Calculated properties

At the HSE06 hybrid DFT level, N_O-N_O in m-ZrO2 (charge -1, spin 1/2, on the O site with 4 Zr at a mean 2.21 Å and the O site with 4 Zr at a mean 2.21 Å, about Ci symmetry, nucleus: O with 4 Zr at 2.15 to 2.30 Å, 2.79 Å from the atom with the most spin, mean of 2 alike) (remark: this charge is never the stable one) shows a ¹⁷O A_iso of -3.40 MHz, an electron–nuclear dipolar coupling constant T for ¹⁷O (A∥ = A_iso + 2T) of -2.38 MHz, a Voronoi spin population of the atom of 0.014 electrons and a Np↑ − Np↓ in the atom's PAW sphere of 0.011 electrons.

According to DD-PBE0 on HSE06 geometries, a Pt_Mg center in MgO (charge -1, spin 1/2, about D4h symmetry, nucleus: O with 5 Mg at 1.89 to 2.08 Å, 2.45 Å from the atom with the most spin, mean of 2 alike) has a ¹⁷O A_iso of 16.9 MHz, an electron–nuclear dipolar coupling constant T for ¹⁷O (A∥ = A_iso + 2T) of 1.40 MHz, an electric quadrupole interaction constant eQV_zz/h of O-17 of 0.98 MHz and a Voronoi spin population of the atom of -0.017 electrons.

At the DD-PBE0 on HSE06 geometries level, Ba on Hf's site next to S on O's site in monoclinic HfO2 (space group P21/c) (charge +1, spin 1/2, on the O site with 3 Hf at a mean 2.08 Å, about C1 symmetry, nucleus: O with 1 S at 2.02 Å and 3 Hf at 2.14 to 2.22 Å, 2.02 Å from the atom with the most spin) (remark: this charge is never the stable one) shows a ¹⁷O A_iso of -39.0 MHz, an electron–nuclear dipolar coupling constant T for ¹⁷O (A∥ = A_iso + 2T) of -29.9 MHz, an electric quadrupole interaction constant eQV_zz/h of O-17 of -3.92 MHz and a Voronoi spin population of the atom of 0.178 electrons.

According to PBEsol on HSE06 geometries, F_O-F_O in theta-Al2O3 (charge +1, spin 1/2, on the O site with 3 Al at a mean 1.83 Å and the O site with 3 Al at a mean 1.79 Å, about C1 symmetry, nucleus: O with 4 Al at 1.76 to 1.98 Å, 1.76 Å from the atom with the most spin) (remark: this charge is never the stable one) has a ¹⁷O A_iso of -59.5 MHz, an electron–nuclear dipolar coupling constant T for ¹⁷O (A∥ = A_iso + 2T) of -6.31 MHz, an electric quadrupole interaction constant eQV_zz/h of O-17 of -0.65 MHz and a Voronoi spin population of the atom of 0.047 electrons.

According to PBEsol on HSE06 geometries, a Zn_Y center in C-type Y2O3 (charge +2, spin 3/2, on the Y site with 6 O at a mean 2.28 Å, about C3 symmetry, nucleus: O with 1 Zn at 1.94 Å and 3 Y at 2.30 to 2.36 Å, 2.91 Å from the atom with the most spin, mean of 3 alike) (remark: a lower, rearranged state exists; the ground state is unsure) has a ¹⁷O A_iso of -1.19 MHz, an electron–nuclear dipolar coupling constant T for ¹⁷O (A∥ = A_iso + 2T) of -3.56 MHz, an electric quadrupole interaction constant eQV_zz/h of O-17 of -3.06 MHz and a Voronoi spin population of the atom of 0.077 electrons.

According to HSE06 hybrid DFT, Fe on Ge's site in rutile GeO2 (space group P42/mnm) (charge +1, spin 3/2, about D2h symmetry, nucleus: O with 3 Ge at 1.87 to 1.94 Å, 4.3 Å from the atom with the most spin, mean of 2 alike) has a ¹⁷O A_iso of -0.14 MHz, an electron–nuclear dipolar coupling constant T for ¹⁷O (A∥ = A_iso + 2T) of 0.80 MHz, an electric quadrupole interaction constant eQV_zz/h of O-17 of 8.42 MHz, an EFG asymmetry parameter η of 0.15, a Voronoi spin population of the atom of -0.014 electrons and a Np↑ − Np↓ in the atom's PAW sphere of -0.013 electrons.

At the DD-PBE0 on HSE06 geometries level, O_i-Ta_Hf in ordered Hf0.5Zr0.5O2 (space group Pc) (polar orthorhombic phase, Hf and Zr in alternate (001) planes, charge -2, spin 1/2, about C1 symmetry, nucleus: O with 1 Ta at 2.00 Å, 1 Zr at 2.10 Å, 2 Hf at 2.13 to 2.76 Å and 1 O at 2.27 Å, part of the defect, 2.0 Å from the atom with the most spin) shows a ¹⁷O A_iso of 1.02 MHz, an electron–nuclear dipolar coupling constant T for ¹⁷O (A∥ = A_iso + 2T) of -3.68 MHz, an electric quadrupole interaction constant eQV_zz/h of O-17 of -1.94 MHz and a Voronoi spin population of the atom of 0.029 electrons.

At the HSE06 hybrid DFT level, Al on Si's site next to P on Si's site in HfSiO4 (space group I41/amd) (charge +1, spin 1/2, about Cs symmetry, nucleus: O with 1 Si at 1.63 Å and 2 Hf at 2.12 to 2.27 Å, 2.81 Å from the atom with the most spin, mean of 2 alike) shows a ¹⁷O A_iso of -2.63 MHz, an electron–nuclear dipolar coupling constant T for ¹⁷O (A∥ = A_iso + 2T) of -3.17 MHz, an electric quadrupole interaction constant eQV_zz/h of O-17 of -2.67 MHz, an EFG asymmetry parameter η of 0.82, a Voronoi spin population of the atom of 0.015 electrons and a Np↑ − Np↓ in the atom's PAW sphere of 0.015 electrons.

According to HSE06 hybrid DFT, Ga_Zn-Cu_Zn in ZnO (charge +1, spin 1/2, about C1 symmetry, nucleus: O with 1 Cu at 1.91 Å and 3 Zn at 1.98 to 1.99 Å, 1.91 Å from the atom with the most spin) has a ¹⁷O A_iso of -39.8 MHz, an electron–nuclear dipolar coupling constant T for ¹⁷O (A∥ = A_iso + 2T) of -16.2 MHz, an electric quadrupole interaction constant eQV_zz/h of O-17 of -1.78 MHz, an EFG asymmetry parameter η of 0.02, a Voronoi spin population of the atom of 0.091 electrons and a s contribution to the site's PAW-sphere spin magnetisation of 0.005 electrons.

At the r2SCAN on HSE06 geometries level, O_i-Hf_Ga in monoclinic Ga2O3 (charge 0, spin 1/2, on the Ga site with 6 O at a mean 2.00 Å, about C1 symmetry, nucleus: O with 3 Ga at 1.84 to 1.94 Å, 2.2 Å from the atom with the most spin) (remark: this charge is never the stable one; in a test radical the isotropic part was over 25% off the all-electron value) shows a ¹⁷O A_iso of -50.2 MHz and an electron–nuclear dipolar coupling constant T for ¹⁷O (A∥ = A_iso + 2T) of -25.1 MHz.

At the HSE06 hybrid DFT level, Hf on Si's site next to Hf on Si's site in α-quartz SiO2 (space group P3221) (charge +1, spin 1/2, about C1 symmetry, nucleus: O with 1 Si at 1.61 Å and 1 Hf at 1.90 Å, 2.51 Å from the atom with the most spin) shows a ¹⁷O A_iso of -7.49 MHz, an electron–nuclear dipolar coupling constant T for ¹⁷O (A∥ = A_iso + 2T) of -9.12 MHz, an electric quadrupole interaction constant eQV_zz/h of O-17 of -2.69 MHz, an EFG asymmetry parameter η of 0.43, a Voronoi spin population of the atom of 0.049 electrons and a s contribution to the site's PAW-sphere spin magnetisation of 0.001 electrons.

According to r2SCAN on HSE06 geometries, a Tc_Ti center in tetragonal SrTiO3 (space group I4/mcm) (charge 0, spin 3/2, about C1 symmetry, nucleus: O with 1 Tc at 1.97 Å, 1 Ti at 1.99 Å and 3 Sr at 2.65 to 2.77 Å, 1.97 Å from the atom with the most spin) (remark: some of the distortion may be the host's own; in a test radical the isotropic part was over 25% off the all-electron value) has a ¹⁷O A_iso of -3.71 MHz and an electron–nuclear dipolar coupling constant T for ¹⁷O (A∥ = A_iso + 2T) of 2.81 MHz.